Calculations on monoclinic NaBeBO3 (P2_1/c, no. 14) with r2SCAN+rVV10 yield a computed smallest direct gap of 5.51 eV. Calculations on rhombohedral BeAlBO4 (R3, no. 146) with PBE0 yield a computed smallest direct gap of 8.56 eV, a density of 3.08 g/cm^3 and a decomposition energy (negative if stable) of 33 meV per atom.